Simulation summary

gaseous AuCl(NH3), name: amminechlorogold by PBE0-D3(BJ)//ωB97X-D3(BJ) (remark: not checked against measurements; this method's vertical and adiabatic electronic energies are in an impossible order, so at least one is poor) → vertical first electron affinity 0.46 eV, EA (adiabatic, anion made up of loosely associated fragments) 0.42 eV